Crystal & System & Theory & Remark & Preferred charge state for a Fermi level at the valence band top of amorphous In3GaZn2O8 [e] & Stable charge q with the Fermi energy at the amorphous In3GaZn2O8 conduction-band edge [e] \\
\hline
interstitial-type O defect near the boundary of non-crystalline Al2O3 on non-crystalline In3GaZn2O8 & 1.4 Å into the amorphous Al2O3 from interface 2, bonded to 1 Al + 2 O at charge +2, bonded to 3 Al + 1 In at charge -2 & TASK & one site in one model; shallow levels aren't counted; includes a wider rearrangement of the stack & 0.00 & -2 \\